At the Stillinger-Weber (force field) level, Hg2Cd3SeTe4 (No. 160) ((10-10) plane strained biaxially by -2.4%) shows a lowest optical phonon at the zone centre (negative if imaginary) of 25.71 cm⁻¹.
According to GGA-PBEsol, GaAl2N3 (P4/nmm) has a lowest optical phonon at the zone centre (negative if imaginary) of 148.8 cm⁻¹, a mean lattice thermal conductivity at 300 K of 19.87 W/(m K), a lattice thermal conductivity across the c axis at 300 K of 22.54 W/(m K), a lattice thermal conductivity along the c axis at 300 K of 14.54 W/(m K) and a mean lattice thermal conductivity at 300 K with a single isotope of each element of 19.96 W/(m K).
According to HSE, Pd2NbTa (No. 123) has a lowest optical phonon at the zone centre (negative if imaginary) of 89.53 cm⁻¹.
At the r²SCAN level, Ca3N2 (P63/mmc) shows a lowest optical phonon at the zone centre (negative if imaginary) of 86.95 cm⁻¹, a mean electronic relative permittivity of 5.282 and a long-wavelength refractive index (mean over directions) of 2.298.
According to r²SCAN, TiCrRu5Ir (Amm2) has a lowest optical phonon at the zone centre (negative if imaginary) of 103.2 cm⁻¹.
According to GGA-PBEsol, NiSc (Cmcm) has a lowest optical phonon at the zone centre (negative if imaginary) of 144.6 cm⁻¹.
At the HSE06+D3(BJ) level, Zr2SSeTe2 (No. 156) (external pressure of 1 GPa) shows a lowest optical phonon at the zone centre (negative if imaginary) of 36.40 cm⁻¹.
At the PET-OMat-S (machine-learned potential) level, zinc titanium nitride (No. 122) shows a lowest optical phonon at the zone centre (negative if imaginary) of 149.2 cm⁻¹, a mean lattice thermal conductivity at 300 K of 22.56 W/(m K), a lattice thermal conductivity across the c axis at 300 K of 22.15 W/(m K), a lattice thermal conductivity along the c axis at 300 K of 23.37 W/(m K) and a mean lattice thermal conductivity at 300 K with a single isotope of each element of 23.29 W/(m K).